crystal & symmetry & functional & result \\
\hline
Rb2NaAgSe2 & Ibam & r2SCAN+rVV10 & Rb 4p orbital occupancy per atom 6.0; VBM-referenced center of mass of the occupied Rb 4p partial DOS -11.14 eV; Ag 4d orbital occupancy per atom 9.9; VBM-referenced center of mass of the occupied Ag 4d partial DOS -3.07 eV; Se 4p orbital occupancy per atom 5.3; VBM-referenced center of mass of the occupied Se 4p partial DOS -1.40 eV \\
MnCuBaS$_3$ & Cmcm, #63 & DFT (r2SCAN) & S 3p orbital occupancy per atom 5.1; mean energy of the filled sulfur 3p states measured from the Fermi level -3.08 eV \\
double perovskite LuBa$_2$SbO$_6$ & - & DFT (r2SCAN) & Sb 5s orbital occupancy per atom 0.7; VBM-referenced center of mass of the occupied Sb 5s partial DOS -7.39 eV; Sb 5p orbital occupancy per atom 1.1; VBM-referenced center of mass of the occupied Sb 5p partial DOS -4.16 eV; O 2p orbital occupancy per atom 5.2; VBM-referenced center of mass of the occupied O 2p partial DOS -1.72 eV \\
RuCoCsF$_6$ & P$\bar{1}$, #2 & r2SCAN+U & Cs 5p orbital occupancy per atom 6.0; VBM-referenced center of mass of the occupied Cs 5p partial DOS -8.29 eV; Co 3d orbital occupancy per atom 7.1; VBM-referenced center of mass of the occupied Co 3d partial DOS -3.49 eV; Ru 4d orbital occupancy per atom 6.0; VBM-referenced center of mass of the occupied Ru 4d partial DOS -2.50 eV \\
Mn$_2$ZnRb$_3$F$_9$ & P$\bar{3}$m1, #164 & r2SCAN+U & Rb 4p orbital occupancy per atom 6.0; VBM-referenced center of mass of the occupied Rb 4p partial DOS -9.22 eV; Zn 3d orbital occupancy per atom 10; VBM-referenced center of mass of the occupied Zn 3d partial DOS -4.48 eV; Mn 3d orbital occupancy per atom 5.1; VBM-referenced center of mass of the occupied Mn 3d partial DOS -1.63 eV \\
VCdTlBr$_6$ & C2, #5 & r2SCAN+U+rVV10 & Tl 6s orbital occupancy per atom 2.0; VBM-referenced center of mass of the occupied Tl 6s partial DOS -3.36 eV; Tl 6p orbital occupancy per atom 0.8; Cd 4d orbital occupancy per atom 10; VBM-referenced center of mass of the occupied Cd 4d partial DOS -7.44 eV; V 3d orbital occupancy per atom 3.4 \\
Tl2NpGeS4 & P2/m & r2SCAN+rVV10 & Tl 6s orbital occupancy per atom 1.9; VBM-referenced center of mass of the occupied Tl 6s partial DOS -4.71 eV; Tl 6p orbital occupancy per atom 0.9; Np 6d orbital occupancy per atom 2.3; Np 5f orbital occupancy per atom 3.9; VBM-referenced center of mass of the occupied Np 5f partial DOS -1.20 eV \\
RuCo$_2$La & R$\bar{3}$m, #166 & DFT (r2SCAN) & Ru 4d orbital occupancy per atom 7.4; mean energy of the filled ruthenium 4d states measured from the Fermi level -2.52 eV \\
ScZnIn & P63mc & DFT (r2SCAN) & In 5p orbital occupancy per atom 3.1; mean energy of the filled indium 5p states measured from the Fermi level -2.46 eV \\
GdBa$_2$O$_3$Br & P4/nmm, #129 & DFT (r2SCAN) & Ba 5p orbital occupancy per atom 5.9; VBM-referenced center of mass of the occupied Ba 5p partial DOS -11.34 eV; Gd 5d orbital occupancy per atom 1.5; VBM-referenced center of mass of the occupied Gd 5d partial DOS -1.93 eV; Gd 4f orbital occupancy per atom 7.1; VBM-referenced center of mass of the occupied Gd 4f partial DOS -1.77 eV \\
Au$_2$CuRhBa$_6$ & R3, #146 & DFT (r2SCAN) & Au 5d orbital occupancy per atom 9.9; mean energy of the filled gold 5d states measured from the Fermi level -4.73 eV \\
Ag$_5$RbSe$_3$ & P4/nbm, #125 & DFT (r2SCAN) & Rb 4p orbital occupancy per atom 6.0; mean energy of the filled rubidium 4p states measured from the Fermi level -11.08 eV; Ag 4d orbital occupancy per atom 9.8; mean energy of the filled silver 4d states measured from the Fermi level -3.94 eV; Se 4p orbital occupancy per atom 4.9; mean energy of the filled selenium 4p states measured from the Fermi level -2.56 eV \\
CsHI4 & P-1 & r2SCAN+rVV10 & Cs 5p orbital occupancy per atom 6.0; VBM-referenced center of mass of the occupied Cs 5p partial DOS -7.57 eV; H 1s orbital occupancy per atom 0.7; VBM-referenced center of mass of the occupied H 1s partial DOS -4.67 eV; I 5p orbital occupancy per atom 5.2; VBM-referenced center of mass of the occupied I 5p partial DOS -1.52 eV \\
Nb$_3$Ca$_2$Ba$_5$O$_{15}$ & I4/m, #87 & DFT (r2SCAN) & Ba 5p orbital occupancy per atom 5.9; mean energy of the filled barium 5p states measured from the Fermi level -10.61 eV; Nb 4d orbital occupancy per atom 2.6; mean energy of the filled niobium 4d states measured from the Fermi level -3.15 eV; O 2p orbital occupancy per atom 5.1; mean energy of the filled oxygen 2p states measured from the Fermi level -1.68 eV \\
GaIrZr$_4$ & I422, #97 & DFT (r2SCAN) & Ga 4p orbital occupancy per atom 2.5; mean energy of the filled gallium 4p states measured from the Fermi level -2.45 eV \\
C$_4$H$_{10}$Cl$_2$N$_2$NiO$_2$ & P2$_1$/c, #14 & r2SCAN+rVV10 & C 2p orbital occupancy per atom 2.7; VBM-referenced center of mass of the occupied C 2p partial DOS -5.28 eV; O 2p orbital occupancy per atom 5.0; VBM-referenced center of mass of the occupied O 2p partial DOS -4.71 eV; Cl 3p orbital occupancy per atom 5.6; VBM-referenced center of mass of the occupied Cl 3p partial DOS -1.47 eV \\